Computed values

Ta2W2GeSi7 [Pm], 2 + 2 superlattice by r2SCAN → average distance d_avg from W to the 10 nearest atoms 2.656 Å, average distance d_avg from Ta to the 10 nearest atoms 2.668 Å